Simulation summary

r²SCAN gives a Ga atom (neighbours O at 1.81, 1.82 and 1.87 Å; nearest metal In at 2.81 Å; 1.85 Å from the defect) with the most spin in its sphere at an O vacancy (charge +1; the missing O was bonded to 2 In and 1 Ga; nearest metals Ga at 1.8 Å, In at 2.1 Å, Zn at 3.3 Å, In at 3.5 Å and In at 3.7 Å) in reduced-density amorphous InGaZnO4 (ρ = 4.75 g cm⁻³) (remark: a learned potential made the glass; this form is never the stable one in HSE06) a s-projected atomic spin population (PAW sphere) of 0.053 electrons, a p component of the local spin magnetization in the PAW sphere of 0.075 electrons and a d spin density integrated over the atom's PAW sphere of 0.013 electrons.